r2SCAN+rVV10 run on CH7N7O4 (P-1) finished: calculated Eg^dir = 2.54 eV
hybrid DFT (HSE06) run on Ni6O7 (P-1) finished: calculated Eg^dir = 1.94 eV
GW (G0W0@r2SCAN) run on BaAl2Te4 (P4/nbm) finished: calculated Eg^dir = 2.88 eV, quasi-particle pole strength at the valence band top = 0.79, Z factor at the conduction band edge = 0.80, calculated band gap including spin-orbit coupling = 2.63 eV, calculated smallest same-k valence-to-conduction gap with SOC = 2.63 eV
hybrid DFT (HSE06) run on K3Ac3PaS8 (R-3m) finished: calculated Eg^dir = 2.00 eV
hybrid DFT (HSE06) run on TiBr2Cl (Amm2) finished: calculated Eg^dir = 2.43 eV
hybrid DFT (HSE06) run on Ca6SnO8 (Fm-3m) finished: calculated Eg^dir = 4.92 eV, calculated band gap including spin-orbit coupling = 4.90 eV, calculated smallest same-k valence-to-conduction gap with SOC = 4.90 eV
hybrid DFT (HSE06) run on Ga2AtBr (C2/m) finished: calculated Eg^dir = 1.02 eV, calculated band gap including spin-orbit coupling = 0.65 eV, calculated smallest same-k valence-to-conduction gap with SOC = 0.78 eV
hybrid DFT (HSE06) run on MnSnGe2Br8 (P-1) finished: calculated Eg^dir = 2.96 eV, calculated band gap including spin-orbit coupling = 2.69 eV
hybrid DFT (HSE06) run on RaEu2PdO5 (P4/mbm) finished: calculated Eg^dir = 2.32 eV
DFT (r2SCAN) run on NaVTeO5 (P21/c) finished: calculated Eg^dir = 3.31 eV, calculated band gap including spin-orbit coupling = 3.31 eV
hybrid DFT (HSE06) run on AgPuS2 (P21/m) finished: calculated Eg^dir = 2.60 eV
hybrid DFT (HSE06) run on BaCd2SbP (P3m1) finished: calculated Eg^dir = 0.30 eV, calculated band gap including spin-orbit coupling = 0.09 eV, calculated smallest same-k valence-to-conduction gap with SOC = 0.09 eV
hybrid DFT (HSE06) run on weberite Na2MgInF7 finished: calculated Eg^dir = 7.42 eV, calculated band gap including spin-orbit coupling = 7.42 eV
hybrid DFT (HSE06) run on K2Hf(AsO4)2 (P-3) finished: calculated Eg^dir = 6.19 eV, calculated band gap including spin-orbit coupling = 6.12 eV, calculated smallest same-k valence-to-conduction gap with SOC = 6.17 eV
hybrid DFT (HSE06) run on rubidium hexafluorohafnate (P-3m1) finished: calculated Eg^dir = 9.55 eV, calculated band gap including spin-orbit coupling = 9.53 eV, calculated smallest same-k valence-to-conduction gap with SOC = 9.53 eV
hybrid DFT (HSE06) run on RbK2GeF8 (P2/m) finished: calculated Eg^dir = 4.56 eV
hybrid DFT (HSE06) run on titanium(III) sulfide (C2/m) finished: calculated Eg^dir = 0.52 eV
hybrid DFT (HSE06) run on Ac3CmZr4O14 (R-3m) finished: calculated Eg^dir = 5.09 eV, calculated band gap including spin-orbit coupling = 4.65 eV
hybrid DFT (HSE06) run on Na3Ag(NO3)4 (R32) finished: calculated Eg^dir = 4.25 eV, calculated band gap including spin-orbit coupling = 4.17 eV
hybrid DFT (HSE06) run on SrAgBrCl2 (P21/m) finished: calculated Eg^dir = 4.28 eV, calculated band gap including spin-orbit coupling = 4.18 eV
hybrid DFT (HSE06) run on K3LiPu2O6 (C2/m) finished: calculated Eg^dir = 2.96 eV
hybrid DFT (HSE06) run on NaFe(PO4)F (Pbcn) finished: calculated Eg^dir = 3.78 eV
hybrid DFT (HSE06) run on U2ZrS5 (Pnma) finished: calculated Eg^dir = 0.10 eV
hybrid DFT (HSE06) run on Cs2U3S8 (C2/m) finished: calculated Eg^dir = 0.52 eV
hybrid DFT (HSE06) run on KCeTeBr2 (Cmcm) finished: calculated Eg^dir = 1.78 eV
r2SCAN+rVV10 run on Rb2KTl3Cl6 (C2/m) finished: calculated Eg^dir = 3.98 eV, calculated band gap including spin-orbit coupling = 3.79 eV
hybrid DFT (HSE06) run on BaDy2Te4 (Pnma) (remark: 4f levels left out) finished: calculated Eg^dir = 1.34 eV, calculated band gap including spin-orbit coupling = 1.12 eV, calculated smallest same-k valence-to-conduction gap with SOC = 1.12 eV
hybrid DFT (HSE06) run on SrAcTcN4 (P21/m) finished: calculated Eg^dir = 3.09 eV, calculated band gap including spin-orbit coupling = 2.96 eV, calculated smallest same-k valence-to-conduction gap with SOC = 3.09 eV
hybrid DFT (HSE06) run on Cs3Ba4(CO3)3F5 (P63mc) finished: calculated Eg^dir = 6.74 eV, calculated band gap including spin-orbit coupling = 6.74 eV
hybrid DFT (HSE06) run on KErMgCl6 (P-31c) (remark: 4f levels left out) finished: calculated Eg^dir = 6.93 eV
hybrid DFT (HSE06) run on KLi4AlO4 (P21/c) finished: calculated Eg^dir = 5.86 eV, calculated band gap including spin-orbit coupling = 5.86 eV
hybrid DFT (HSE06) run on V6F13 (P-1) finished: calculated Eg^dir = 0.37 eV